First-principles data

Sm3Cu3Sb4 in I-43d; r²SCAN; EFG tensor eigenvalue Vzz for Cu: 0.074 ×10²¹ V/m²; EFG asymmetry parameter η at the Cu site: 0.00; absolute value of eQV_zz/h at the copper nucleus: 0.394 MHz; highest pure quadrupole resonance frequency of copper: 0.197 MHz; EFG tensor eigenvalue Vzz for Sb: -17.3 ×10²¹ V/m²; EFG asymmetry parameter η at the Sb site: 0.00
AsCaRh6Si3 in #187; r²SCAN; EFG tensor eigenvalue Vzz for As: 3.46 ×10²¹ V/m²; EFG asymmetry parameter η at the As site: 0.00; absolute value of eQV_zz/h at the arsenic nucleus: 26.0 MHz; highest pure quadrupole resonance frequency of arsenic: 13.0 MHz
C8HN4O2Rb in #14; r2SCAN+rVV10; EFG tensor eigenvalue Vzz for Rb: -1.28 ×10²¹ V/m²; EFG asymmetry parameter η at the Rb site: 0.93; absolute value of eQV_zz/h at the rubidium nucleus: 4.13 MHz; highest pure quadrupole resonance frequency of rubidium: 2.35 MHz; EFG tensor eigenvalue Vzz for H: 3.36 ×10²¹ V/m²; EFG asymmetry parameter η at the H site: 0.13
Sr4AsNTe in Cmcm; r2SCAN+rVV10; EFG tensor eigenvalue Vzz for As: -5.79 ×10²¹ V/m²; EFG asymmetry parameter η at the As site: 0.03; absolute value of eQV_zz/h at the arsenic nucleus: 43.5 MHz; highest pure quadrupole resonance frequency of arsenic: 21.8 MHz; EFG tensor eigenvalue Vzz for N: 2.36 ×10²¹ V/m²; EFG asymmetry parameter η at the N site: 0.10